NTi3Zn3 in Fd-3m, magnesium at the zinc position (6-fold site), 1-in-12 replacement by DFT-r2SCAN -> density of states within about 0.4 eV of the Fermi level 0.694 states/eV per atom
Fe3Pt5 in C2/c, cobalt at the iron position (next to 4 Fe and 8 Pt), 1-in-12 replacement by DFT (LDA) -> density of states within about 0.4 eV of the Fermi level 0.898 states/eV per atom, spin polarisation near the Fermi level -41.75 %, net spin moment of the cell 43.07 μB, largest spin moment on one atom 3.053 μB
CoPtSe4, neutral selenium-on-cobalt antisite defect in a sheet, 36 atoms/cell by DFT-PBEsol -> density of states within about 0.4 eV of the Fermi level 0.645 states/eV per atom
Sc2Zr2Fe2Si3Ge in Cm by MS0 -> density of states within about 0.4 eV of the Fermi level 0.604 states/eV per atom
Ca3MgPd8 in Cm, neutral interstitial carbon, 36 atoms/cell by rev-vdW-DF2 -> density of states within about 0.4 eV of the Fermi level 0.517 states/eV per atom
Zr4AlN2 in Cmcm, P substituting for N, 25% P by DFT (LDA) -> density of states within about 0.4 eV of the Fermi level 0.442 states/eV per atom
C4Hf3Mo3Nb2 in P3m1, iron at the molybdenum position (site 2 of 3), 1-in-12 replacement by DFT-r2SCAN -> density of states within about 0.4 eV of the Fermi level 0.631 states/eV per atom, spin polarisation near the Fermi level 0.91 %, net spin moment of the cell 4.169 μB, largest spin moment on one atom 3.226 μB
Fe3NPt in R-3m, oxygen at the nitrogen position, 1-in-7 replacement by DFT-PBEsol -> density of states within about 0.4 eV of the Fermi level 0.907 states/eV per atom, spin polarisation near the Fermi level -51.72 %, net spin moment of the cell 55.06 μB, largest spin moment on one atom 2.402 μB
Cr5V3 in Im-3m by DFT-r2SCAN -> density of states within about 0.4 eV of the Fermi level 0.764 states/eV per atom
Ni2RhW in P4/mmm by DFT-r2SCAN -> density of states within about 0.4 eV of the Fermi level 1.020 states/eV per atom
AgZn2Ga in P4/mmm by DFT (LDA) (remark: doubtful: the k-mesh, or the interpolation on it, may be too coarse) -> density of states within about 0.4 eV of the Fermi level 0.272 states/eV per atom
BNi2 in Pnma, neutral interstitial boron, 24 atoms/cell by HSE03 -> density of states within about 0.4 eV of the Fermi level 0.316 states/eV per atom
Cu3RuZn4 in P4/mmm by DFT-HSE06 -> density of states within about 0.4 eV of the Fermi level 0.262 states/eV per atom
kotulskite (PdTe), sulfur at the tellurium position, 1-in-16 replacement by DFT-PBEsol -> density of states within about 0.4 eV of the Fermi level 0.523 states/eV per atom
Al6Fe in Cmcm, zinc at the aluminum position (site 2 of 3), 1-in-24 replacement by DFT-r2SCAN -> density of states within about 0.4 eV of the Fermi level 0.296 states/eV per atom
TiRhAs in Pnma, Zr substituting for Ti, 12.5% Zr by DFT-r2SCAN (remark: doubtful: the average over energy may be far from the value at the Fermi level itself, and can even change the other way) -> density of states within about 0.4 eV of the Fermi level 0.394 states/eV per atom
Fe3PdNi4 in Pmma, neutral Fe vacancy (site 2 of 3), 32-atom cell by WC -> density of states within about 0.4 eV of the Fermi level 0.892 states/eV per atom, spin polarisation near the Fermi level -54.51 %, net spin moment of the cell 42.07 μB, largest spin moment on one atom 2.945 μB
PdTe4Zr in P-3m1, hafnium at the zirconium position, 1-in-4 replacement by optB88-vdW -> density of states within about 0.4 eV of the Fermi level 0.444 states/eV per atom
NiCu6 in P-1 by vdW-DF -> density of states within about 0.4 eV of the Fermi level 0.453 states/eV per atom
Cr2Rh in Fd-3m, nickel at the chromium position, 1-in-16 replacement by BLYP -> density of states within about 0.4 eV of the Fermi level 0.961 states/eV per atom
HfPt3Se5Te3 in P3m1, S substituting for Te (site 2 of 3), 1 in 9 by HSE06+D3(BJ) -> density of states within about 0.4 eV of the Fermi level 0.190 states/eV per atom
Au6Ga4Sr in P-6m2, cadmium at the gallium position (9-fold site), 1-in-12 replacement by HSE12 -> density of states within about 0.4 eV of the Fermi level 0.277 states/eV per atom
lautite (AsCuS), tin at the arsenic position, 1-in-16 replacement by DFT-PBEsol -> density of states within about 0.4 eV of the Fermi level 0.154 states/eV per atom
Co2ScTi in P4/mmm by DFT-PBEsol -> density of states within about 0.4 eV of the Fermi level 0.802 states/eV per atom, spin polarisation near the Fermi level 9.72 %, largest spin moment on one atom 0.591 μB
AsP5Y6 in C2/m, neutral phosphorus vacancy defect (site 1 of 3), 36 atoms/cell by DFT (LDA) -> density of states within about 0.4 eV of the Fermi level 0.215 states/eV per atom
AsSn2Te in P-3m1 by BEEF-vdW -> density of states within about 0.4 eV of the Fermi level 0.468 states/eV per atom
Ge3Ru4V in I4/mmm, neutral ruthenium vacancy defect, 32 atoms/cell by r2SCAN+rVV10 -> density of states within about 0.4 eV of the Fermi level 0.365 states/eV per atom, spin polarisation near the Fermi level 24.68 %, net spin moment of the cell 1.373 μB, largest spin moment on one atom 0.757 μB
Ag2AlPd3 in C2/m, lead at the aluminum position, 1-in-6 replacement by DFT-r2SCAN -> density of states within about 0.4 eV of the Fermi level 0.268 states/eV per atom
CdPPt5 in P4/mmm by DFT-PBEsol -> density of states within about 0.4 eV of the Fermi level 0.450 states/eV per atom
AuBi2Zr6 in P31m by LDA (VWN) -> density of states within about 0.4 eV of the Fermi level 0.786 states/eV per atom
CoFe4Mn2Ni2Pd3 in Pmm2 by HSE03 -> density of states within about 0.4 eV of the Fermi level 0.341 states/eV per atom, spin polarisation near the Fermi level -41.15 %, largest spin moment on one atom 4.072 μB
Au5Y in F-43m by r2SCAN+SOC -> density of states within about 0.4 eV of the Fermi level 0.472 states/eV per atom